With DD-RSH-CAM, we obtain for the point defect F_O in tetragonal Hf2ON2 [I4/mmm] a transition level above valence band (+1/0) of 3.82 eV and a transition level below conduction band (+1/0) of 0.04 eV.